zinc–oxygen bond breaking in Zn(OH)(H2O)2–OIn(OH)2(H2O) on reaction with H3PO4 in water (cluster model of an oxide of indium, gallium, zinc or tin, for example IGZO or ITO) (3 further explicit waters, etchant at 1 mol/L, a path on which the metal first binds the new group) was studied in ωB97M-V/SMD//B3LYP-D4 (remark: this method missed its lab check; the metal has fewer neighbors than in many solids, so may react far more easily than its film; the metal may hold too few waters; ωB97M-V's barriers on metals are below measured ones; forms with a further bridge, which can be much lower, were left out), where its gas-phase electronic part of the Gibbs energy barrier at 25 °C equals 47.1 kJ/mol, its continuum solvation part of the Gibbs energy barrier at 25 °C equals -2.3 kJ/mol, its zero-point part of the Gibbs energy barrier at 25 °C equals -11.6 kJ/mol, its thermal enthalpy part of the Gibbs energy barrier at 25 °C equals -1.4 kJ/mol and its entropic (-TΔS) part of the Gibbs energy barrier at 25 °C equals 1.5 kJ/mol.
SiGe etching in water (cluster Ge(SiH3)(OH)2-SiH3, Ge-Si bond broken by 2 HF) (3 further explicit waters, etchant at 1 mol/L, its parts already together, direct path with no adduct) was studied in ωB97M-V/SMD//B3LYP-D4 (remark: this method missed its lab check; ωB97M-V's barriers for Ge and SiGe are far above those from measured etch rates), where its gas-phase electronic part of the Gibbs energy barrier at 25 °C equals 97.9 kJ/mol, its continuum solvation part of the Gibbs energy barrier at 25 °C equals -5.9 kJ/mol, its zero-point part of the Gibbs energy barrier at 25 °C equals 3.0 kJ/mol, its thermal enthalpy part of the Gibbs energy barrier at 25 °C equals -2.5 kJ/mol and its entropic (-TΔS) part of the Gibbs energy barrier at 25 °C equals 59.2 kJ/mol.
aqueous-phase scission of the silicon–oxygen bond in Si(OSiH3)F2-OSiH3 (a molecular model for SiO2) by H3PO4 (3 further explicit waters, etchant at 1 mol/L, associative path) was studied in ωB97M-V/SMD//B3LYP-D4 (remark: this method missed its lab check), where its gas-phase electronic part of the Gibbs energy barrier at 25 °C equals -101.4 kJ/mol, its continuum solvation part of the Gibbs energy barrier at 25 °C equals 87.1 kJ/mol, its zero-point part of the Gibbs energy barrier at 25 °C equals 9.7 kJ/mol, its thermal enthalpy part of the Gibbs energy barrier at 25 °C equals -4.5 kJ/mol and its entropic (-TΔS) part of the Gibbs energy barrier at 25 °C equals 68.8 kJ/mol.
the aqueous oxidation of the Si-Si bond of SiH3-SiH3 (a cluster model of silicon) by H2O2 with F⁻ (3 further explicit waters, etchant at 1 mol/L, its parts already together, multistep oxidation) was studied in ωB97M-V/SMD//B3LYP-D4 (remark: this method missed its lab check), where its gas-phase electronic part of the Gibbs energy barrier at 25 °C equals -0.7 kJ/mol, its continuum solvation part of the Gibbs energy barrier at 25 °C equals 62.1 kJ/mol, its zero-point part of the Gibbs energy barrier at 25 °C equals -5.5 kJ/mol, its thermal enthalpy part of the Gibbs energy barrier at 25 °C equals 0.9 kJ/mol and its entropic (-TΔS) part of the Gibbs energy barrier at 25 °C equals 44.6 kJ/mol.
the oxidation of the Ge–Si bond in the SiGe cluster model Ge(OH)2F-SiH3 by H2O2 in aqueous solution (3 further explicit waters, etchant at 1 mol/L, multistep oxidation) was studied in ωB97M-V/SMD//B3LYP-D4 (remark: this method missed its lab check; ωB97M-V's barriers for Ge and SiGe are far above those from measured etch rates), where its gas-phase electronic part of the Gibbs energy barrier at 25 °C equals 147.6 kJ/mol, its continuum solvation part of the Gibbs energy barrier at 25 °C equals -44.8 kJ/mol, its zero-point part of the Gibbs energy barrier at 25 °C equals -9.2 kJ/mol, its thermal enthalpy part of the Gibbs energy barrier at 25 °C equals 1.0 kJ/mol and its entropic (-TΔS) part of the Gibbs energy barrier at 25 °C equals 0.9 kJ/mol.
Within ωB97M-V/SMD//B3LYP-D4, the aqueous cleavage of the Si-H bond of Si(SiH3)(PH2)(OH)-H (a cluster model of silicon with phosphorus) by HF2⁻ (3 further explicit waters, etchant at 1 mol/L, associative path) (remark: this method missed its lab check) is found to have a gas-phase electronic part of the Gibbs energy barrier at 25 °C of -70.5 kJ/mol, a continuum solvation part of the Gibbs energy barrier at 25 °C of 72.3 kJ/mol, a zero-point part of the Gibbs energy barrier at 25 °C of 3.3 kJ/mol, a thermal enthalpy part of the Gibbs energy barrier at 25 °C of -0.3 kJ/mol and an entropic (-TΔS) part of the Gibbs energy barrier at 25 °C of 52.2 kJ/mol.
Within ωB97M-V/SMD//B3LYP-D4, the aqueous oxidation of the Si-Si bond of Si(OH)3-SiH2BH3⁻ (a cluster model of boron-doped silicon) by H2O2 (3 further explicit waters, etchant at 1 mol/L, multistep oxidation) (remark: this method missed its lab check; a lower path may exist) is found to have a gas-phase electronic part of the Gibbs energy barrier at 25 °C of -23.1 kJ/mol, a continuum solvation part of the Gibbs energy barrier at 25 °C of 82.6 kJ/mol, a zero-point part of the Gibbs energy barrier at 25 °C of 5.4 kJ/mol, a thermal enthalpy part of the Gibbs energy barrier at 25 °C of -6.3 kJ/mol and an entropic (-TΔS) part of the Gibbs energy barrier at 25 °C of 66.6 kJ/mol.
the aqueous cleavage of the Si-O bond of Si(OH)2(O⁻)-OSiH3 (a cluster model of SiO2 in an alkali) by F⁻ (3 further explicit waters, etchant at 1 mol/L, associative path) was studied in ωB97M-V/SMD//B3LYP-D4 (remark: this method missed its lab check; continuum solvation is poor at so high a charge), where its gas-phase electronic part of the Gibbs energy barrier at 25 °C equals 180.6 kJ/mol, its continuum solvation part of the Gibbs energy barrier at 25 °C equals -183.2 kJ/mol, its zero-point part of the Gibbs energy barrier at 25 °C equals 5.1 kJ/mol, its thermal enthalpy part of the Gibbs energy barrier at 25 °C equals -1.8 kJ/mol and its entropic (-TΔS) part of the Gibbs energy barrier at 25 °C equals 56.8 kJ/mol.
Within ωB97M-V/SMD//B3LYP-D4, the aqueous cleavage of the B-O bond of BF2-OSi(OH)3 (a cluster model of borosilicate glass) by HF (3 further explicit waters, etchant at 1 mol/L, associative path) (remark: this method missed its lab check; rough, as its top isn't a saddle) is found to have a gas-phase electronic part of the Gibbs energy barrier at 25 °C of 80.5 kJ/mol, a continuum solvation part of the Gibbs energy barrier at 25 °C of 14.4 kJ/mol, a zero-point part of the Gibbs energy barrier at 25 °C of -5.8 kJ/mol, a thermal enthalpy part of the Gibbs energy barrier at 25 °C of 4.5 kJ/mol and an entropic (-TΔS) part of the Gibbs energy barrier at 25 °C of -10.1 kJ/mol.
Within ωB97M-V/SMD//B3LYP-D4, the aqueous cleavage of the Al-O bond of [Al(H2O)5-OH2]³⁺ by water (3 further explicit waters, in pure water, water exchange) (remark: this method missed its lab check; continuum solvation is poor at so high a charge; ωB97M-V's barriers on metals are below measured ones) is found to have a gas-phase electronic part of the Gibbs energy barrier at 25 °C of 4.9 kJ/mol, a continuum solvation part of the Gibbs energy barrier at 25 °C of 62.9 kJ/mol, a zero-point part of the Gibbs energy barrier at 25 °C of -6.7 kJ/mol, a thermal enthalpy part of the Gibbs energy barrier at 25 °C of 0.2 kJ/mol and an entropic (-TΔS) part of the Gibbs energy barrier at 25 °C of -2.5 kJ/mol.
water-induced Ge–H bond rupture in GeH(SiH3)(OH)–H, a cluster model for SiGe, in aqueous solution (3 further explicit waters, in pure water, direct path with no adduct) was studied in ωB97M-V/SMD//B3LYP-D4 (remark: this method missed its lab check; ωB97M-V's barriers for Ge and SiGe are far above those from measured etch rates), where its gas-phase electronic part of the Gibbs energy barrier at 25 °C equals 148.6 kJ/mol, its continuum solvation part of the Gibbs energy barrier at 25 °C equals -21.2 kJ/mol, its zero-point part of the Gibbs energy barrier at 25 °C equals -8.5 kJ/mol, its thermal enthalpy part of the Gibbs energy barrier at 25 °C equals -1.3 kJ/mol and its entropic (-TΔS) part of the Gibbs energy barrier at 25 °C equals 44.1 kJ/mol.
Within ωB97M-V/SMD//B3LYP-D4, the aqueous cleavage of the Ge-S bond of GeH2(OH)-SGeH3 (a cluster model of GeS2) by HBr (3 further explicit waters, etchant at 1 mol/L, its parts already together, direct path with no adduct) (remark: this method missed its lab check) is found to have a gas-phase electronic part of the Gibbs energy barrier at 25 °C of -36.2 kJ/mol, a continuum solvation part of the Gibbs energy barrier at 25 °C of 70.4 kJ/mol, a zero-point part of the Gibbs energy barrier at 25 °C of -8.6 kJ/mol, a thermal enthalpy part of the Gibbs energy barrier at 25 °C of 4.9 kJ/mol and an entropic (-TΔS) part of the Gibbs energy barrier at 25 °C of 43.1 kJ/mol.